With vdW-DF3-opt1, we obtain for the (100) surface of YTaGe in P4/nmm (8.0 Å film) a density of states within about 0.2 eV of the Fermi level of 0.859 states/eV per atom.
With r2SCAN meta-GGA, we obtain for trigonal TaW₄Mo (112̄0) in P3̄m1 (11.2 Å thick film) a density of states within about 0.2 eV of the Fermi level of 0.564 states/eV per atom.
Calculations on trigonal MgLaNi₂P₂ in P3̄m1 with N12 yield a density of states within about 0.2 eV of the Fermi level of 0.497 states/eV per atom.
With r2SCAN meta-GGA, we obtain for orthorhombic YSc₂PtGa₃Ge₂ (010) in Amm2 (11.9 Å thick film) a density of states within about 0.2 eV of the Fermi level of 0.198 states/eV per atom.
Calculations on tetragonal MgTiAu₄ (101) in P4/mmm (12.7 Å thick film) with HSE12 yield a density of states within about 0.2 eV of the Fermi level of 0.400 states/eV per atom.
With DFT (PBEsol), we obtain for tetragonal YZrZn₂ in P4/mmm a density of states within about 0.2 eV of the Fermi level of 0.855 states/eV per atom, a mean Fermi velocity of 2.336 10⁵ m/s, a shear modulus (Hill average) of 37.27 GPa, a Young's modulus (Hill average) of 97.98 GPa, an elastic constant C11 of 112.7 GPa and an elastic constant C12 of 75.59 GPa.
Calculations on the (001) surface of TaIrSi in Pnma (7.3 Å film) with r²SCAN+D3(BJ) yield a density of states within about 0.2 eV of the Fermi level of 0.574 states/eV per atom.
With optB88-vdW, we obtain for tetragonal CaPd₄In₂ (100) in P4₂/mnm (3.9 Å thick film) (remark: doubtful) a density of states within about 0.2 eV of the Fermi level of 0.458 states/eV per atom.
With optB88-vdW, we obtain for Mg5In2Ga in I4/mmm a density of states within about 0.2 eV of the Fermi level of 0.407 states/eV per atom.
Calculations on the (10-10) surface of MoCo5 in P-62m (15.1 Å film) with r²SCAN+rVV10 (remark: doubtful) yield a density of states within about 0.2 eV of the Fermi level of 1.016 states/eV per atom, a spin polarisation near the Fermi level of -33.72 % and a largest spin moment on one atom of 1.894 μB.
Calculations on rhombohedral SrMg₂Cu₂Sn₂ (112̄0) in R3̄m (11.2 Å thick film) with r2SCAN meta-GGA yield a density of states within about 0.2 eV of the Fermi level of 0.274 states/eV per atom.
With HSE12, we obtain for tetragonal Sc₅RhGa₄ in P4/mmm (remark: doubtful) a density of states within about 0.2 eV of the Fermi level of 0.297 states/eV per atom.
With HSE06 hybrid DFT, we obtain for a (112̄0)-oriented slab of ruthenium monoboride (thickness ≈ 7 Å, Os substituted for the outermost Ru) a density of states within about 0.2 eV of the Fermi level of 0.397 states/eV per atom.
With rMS-RPBEl, we obtain for trigonal LaCu₂P₂ in P3̄m1 a density of states within about 0.2 eV of the Fermi level of 0.577 states/eV per atom.
With r2SCAN meta-GGA, we obtain for rhombohedral FeCo₃ (112̄0) in R3̄m (3.7 Å thick film) a density of states within about 0.2 eV of the Fermi level of 0.795 states/eV per atom, a spin polarisation near the Fermi level of -63.76 % and a largest spin moment on one atom of 3.212 μB.
With HSE06 hybrid DFT, we obtain for a (112̄0)-oriented slab of Ag₃Al (ca. 9 Å thick) a density of states within about 0.2 eV of the Fermi level of 0.263 states/eV per atom.